Simulation summary

cubic In<sub>2</sub>O<sub>3</sub>, F<sub>O</sub>, charge +1 / DFT (r2SCAN) (remark: such values missed their lab check, which had only other elements) / initial-state In 3d core-level binding energy shift relative to the pristine crystal for an atom 2.2 Å from the defect center 0.60 eV / initial-state In 3d core-level binding energy shift relative to the pristine crystal for an atom 2.3 Å from the defect center 0.61 eV / mean initial-state In 3d binding energy shift of 2 atoms at 2.4 Å from the defect centre, relative to the pristine crystal 0.60 eV